Formula & Case & Functional & Remark & Result \\
\hline
TaN (10-11) [P-62m]/tetragonal BaO$_{2}$ (001) stack & - & r2SCAN+rVV10 & - & shortest nearest-neighbor distance across the interface 1.94 Å; dipole potential step across the interface -0.47 eV \\
In substituting for Si at the PtSi(110)/Si(111) interface & at a coverage of 1.3 × 10¹⁴ atoms cm⁻² & r2SCAN & an idealized interface; this method failed its lab check & relative energy when substituting for Si in the bulk-like region of Si (main interface site = 0) 2.01 eV; energy change on moving the solute from the main interface site to a substitutional site in the 6th Si atomic layer 1.92 eV; E(Si site, 3rd atomic layer of Si) − E(main interface site) 1.65 eV; total energy with the impurity replacing Si in the first atomic layer of Si minus that with it at the main interface site 1.01 eV; ΔE vs. main interface site (Si site, PtSi atomic layer 1) 0.00 eV; energy to move the dopant from the main interface site to the Si site in the third atomic layer of PtSi 0.72 eV \\
CuZn/GaN (0001) Schottky contact & - & r2SCAN with HSE06 band edges & this method failed its lab check & n-SBH 1.20 eV; p-SBH 1.95 eV \\
hexagonal Mn$_{5}$Ge$_{3}$ (10-10)/monoclinic TaSb$_{2}$ (001) stack & - & r2SCAN+rVV10 & - & interface separation energy 2.57 J m-2; shortest nearest-neighbor distance across the interface 2.52 Å; ΔΦ (Mn$_{5}$Ge$_{3}$ relative to TaSb$_{2}$) 1.07 eV \\
orthorhombic TiSi (110)/hexagonal MoSe$_{2}$ (0001) stack & - & r2SCAN+rVV10 & this method failed a lab check: work of separation & interface separation energy 0.64 J m-2 \\
F-43m TiPtGe(110) on P4mm BaTiO3(100) & - & r2SCAN+rVV10 & - & interface separation energy 1.82 J m-2; shortest nearest-neighbor distance across the interface 1.99 Å; dipole potential step across the interface 0.34 eV \\
InGaP$_{2}$ with a Si$_{0.8}$Mg$_{0.2}$O$_{1.8}$ overlayer & - & r2SCAN & a learned potential made the glass; this method failed its lab check & insulator density 2.245 g cm⁻³; electronic contribution to the insulator's dielectric constant 2.160 \\
HfSiO$_{4}$ with a crystalline HfMoC$_{2}$ metal gate, interfacial oxygen 2 nm⁻² & - & r2SCAN & a learned potential made the glass & work function Φ of the detached electrode 5.121 eV; ideal work of separation with unrelaxed surfaces 2.173 J m-2 \\
P42/mnm SnO2(100) on F-43m InSb(110) & - & r2SCAN+rVV10 & - & interface separation energy 0.94 J m-2; shortest nearest-neighbor distance across the interface 2.16 Å; dipole potential step across the interface 1.44 eV \\
P63/mmc AlTi4N3(0001) on P42/mmc PtS(110) & - & r2SCAN+rVV10 & this method failed a lab check: work of separation & interface separation energy 3.70 J m-2 \\
HfSiO$_{4}$ with a crystalline IrMo metal gate, interfacial oxygen 7 nm⁻² & - & r2SCAN & a learned potential made the glass & work function Φ of the detached electrode 5.779 eV; ideal work of separation with unrelaxed surfaces 1.475 J m-2 \\
Ti$_{5}$Sn$_{3}$/Si (001) Schottky contact & - & r2SCAN with HSE06 band edges & this method failed its lab check & n-SBH 0.24 eV; p-SBH 0.88 eV \\
monoclinic Pb$_{2}$O$_{3}$ (100)/α-SrTa$_{2}$O$_{6}$ (100) junction & - & r2SCAN+rVV10 with HSE06 band edges & - & VBO (Pb$_{2}$O$_{3}$ − SrTa$_{2}$O$_{6}$) 1.93 eV; CBO (Pb$_{2}$O$_{3}$ − SrTa$_{2}$O$_{6}$) -0.88 eV \\
C2/m BaBiO3(10-1) on P-43m Cu3TaTe4(110) & - & r2SCAN+rVV10 & - & interface separation energy 0.84 J m-2; shortest nearest-neighbor distance across the interface 1.85 Å; dipole potential step across the interface 1.28 eV \\
In$_{0.3125}$Al$_{0.4375}$Ga$_{0.25}$N/GaN heterojunction (substrate: GaN(10−10)) & - & HSE06+SOC & - & computed band gap of In$_{0.3125}$Al$_{0.4375}$Ga$_{0.25}$N 2.871 eV; computed band gap of GaN 3.222 eV \\
WNi4 on ZnS(110) & - & r2SCAN & - & γ$_{int}$ 1.40 J m-2 \\
anosovite-type Ta$_{3}$N$_{5}$ (110)/hexagonal AlN (11-20) junction & - & r2SCAN+rVV10 with HSE06 band edges & - & VBO (Ta$_{3}$N$_{5}$ − AlN) 0.47 eV; CBO (Ta$_{3}$N$_{5}$ − AlN) -2.94 eV \\
tetragonal ZnGeP$_{2}$ (100)/tetragonal WO$_{3}$ (001) junction & - & r2SCAN+rVV10 with HSE06 band edges & - & VBO (ZnGeP$_{2}$ − WO$_{3}$) 1.10 eV; CBO (ZnGeP$_{2}$ − WO$_{3}$) 1.30 eV \\
film of cubic LuPd (111) on cubic K$_{2}$SiF$_{6}$ (111) & - & r2SCAN+rVV10 with HSE06 band edges & this method failed a lab check: a barrier's change between two metals on one substrate & n-SBH 3.08 eV; p-SBH 7.13 eV \\
Pmmn CuTe(001) on R-3m GaGeTe(0001) & - & r2SCAN+rVV10 with HSE06 band edges & this method failed a lab check: a barrier's change between two metals on one substrate & n-SBH 0.91 eV; p-SBH -0.10 eV \\
film of face-centered cubic Pd (100) on tetragonal MgSiAs$_{2}$ (110) & - & r2SCAN+rVV10 with HSE06 band edges & this method failed a lab check: a barrier's change between two metals on one substrate & n-SBH 0.67 eV; p-SBH 1.09 eV \\
Pb (111) on top of WSi$_{2}$ (001) (molybdenum disilicide type) & - & r2SCAN+rVV10 & - & work of interfacial separation per unit area 1.56 J m-2; effective work of adhesion min(W$_{sep}$, 2γ_metal) 0.93 J m-2; Young–Dupré contact angle 0 °; metal–substrate distance 2.23 Å \\
P63/mmc PtSb(10-10) on C2/c Bi2Se3O10(110) & - & r2SCAN+rVV10 & this method failed a lab check: work of separation & interface separation energy 0.19 J m-2 \\
hexagonal Cr$_{2}$AlC (10-10)/rhombohedral BaTiO$_{3}$ (11-20) stack & - & r2SCAN+rVV10 & - & shortest nearest-neighbor distance across the interface 1.82 Å; dipole potential step across the interface 0.78 eV \\